Computed values

gas-phase dissociation In(acac)⁻ → In + acac⁻, acac: acetylacetonato by ωB97M-V//ωB97X-D3(BJ) (remark: not checked against measurements; the ion is at best metastable) → dissociation energy D_0 1.12 eV